Simulation summary

Compound; Symmetry; Theory; Result
pyrite FeS2; Pa-3; LDA; "attenuation length at a wavelength of 30.4 nm from time-dependent DFT 50.7 nm; attenuation length at a wavelength of 58.4 nm from time-dependent DFT 6.8 nm; TD-DFT reflectivity R at λ = 30.4 nm 0.65 %; TD-DFT reflectivity R at λ = 58.4 nm 34.1 %; attenuation length at λ = 30.4 nm normalized to its value at λ = 58.4 nm 7.5"
MoTaBC; #63; LDA; "attenuation length at a wavelength of 30.4 nm from time-dependent DFT 7.5 nm; attenuation length at a wavelength of 58.4 nm from time-dependent DFT 6.1 nm; TD-DFT reflectivity R at λ = 30.4 nm 2.68 %; TD-DFT reflectivity R at λ = 58.4 nm 32.1 %"